With rev-vdW-DF2, we obtain for a sheet of CrPCl (bilayer, parallel stacking, P over Cl) a magnetization M of 0.67 Bohr magnetons per atom. With PBEsol, we obtain for PtVNi (P4/mmm) (superlattice, 2/2 stacking) a magnetization M of 0.22 Bohr magnetons per atom. With PBEsol, we obtain for FeB (Pnma) a magnetization M of 0.56 Bohr magnetons per atom. In the lab, FeB (Pnma) shows a saturation moment per atom of 0.56 μB (extrapolated to 0 K). Calculations on a sheet of iron(II) iodide (bilayer, parallel stacking, I over I) with r2SCAN yield a magnetization M of 1.33 Bohr magnetons per atom.